Computed values

Calculations on the LaRu2–AlN(0001) interface with r²SCAN with HSE06 band edges (remark: this method failed its lab check) yield an n-type SBH of 2.63 eV and a p-type SBH of 2.98 eV.
With r²SCAN with HSE06 band edges, we obtain for Y5Si3 on Si(001), with segregated Zr (remark: this method failed its lab check) an n-type SBH of 0.16 eV and a p-type SBH of 0.96 eV.